[vdW-DF-cx] monoclinic La1 S3 Te1 Tl2 Y1 [Pm, No. 6]: mh* (harmonic average over directions) = 0.438 m_0
[PBEsol] monoclinic ordered Ga0.4Sc0.6N [C2/m, No. 12]: mh* (harmonic average over directions) = 0.453 m_0, arithmetic mean of the Voigt and Reuss shear moduli = 132.2 GPa, Hill-averaged Young's modulus = 328.4 GPa, νH = 0.242, polycrystalline P-wave velocity = 8.444 km s⁻¹
[PBEsol+D3(BJ)] triclinic Ga2 S1 Se2 Te1 Zn1 [P1, No. 1]: mh* (harmonic average over directions) = 0.268 m_0, energy of mixing ΔE_mix (reference states: ZnGa2SSe3 and ZnGa2STe3, both in space group P1) = 6.707 meV/atom
[TM] hexagonal Cl2 H1 Y1 [P6_3/mmc, No. 194]: mh* (harmonic average over directions) = 1.535 m_0
[rev-vdW-DF2] NaInP2Se3S3 [P1]: mh* (harmonic average over directions) = 1.536 m_0
[rVV10+SOC] orthorhombic Cd2 Mg2 S1 Te3 [Pmm2, No. 25]: mh* (harmonic average over directions) = 0.234 m_0, arithmetic mean of the Voigt and Reuss shear moduli = 13.01 GPa, Hill-averaged Young's modulus = 35.13 GPa, νH = 0.350, polycrystalline P-wave velocity = 3.567 km s⁻¹
[PBEsol] trigonal Ca1 Mg2 O8 Sb2 [P-3, No. 147] (remark: doubtful): mh* (harmonic average over directions) = 5.458 m_0
[PBEsol] rhombohedral Al1 Ga1 Sb5 Y3 [R3m, No. 160]: mh* (harmonic average over directions) = 0.141 m_0
[PBEsol] tetragonal Cu1 Na2 O2 Rb1 [I4/mmm, No. 139] (remark: doubtful): mh* (harmonic average over directions) = 2.590 m_0
[TASK] rhombohedral Pb1 S2 Zn1 [R-3m, No. 166]: mh* (harmonic average over directions) = 0.393 m_0
[LAK] tetragonal Cu1 In2 P1 S2 [I-4m2, No. 119]: mh* (harmonic average over directions) = 0.393 m_0
[optB88-vdW] SrBa2PbTeSe3 [Pm]: mh* (harmonic average over directions) = 0.533 m_0, arithmetic mean of the Voigt and Reuss shear moduli = 22.76 GPa, Hill-averaged Young's modulus = 57.18 GPa, νH = 0.256, polycrystalline P-wave velocity = 3.574 km s⁻¹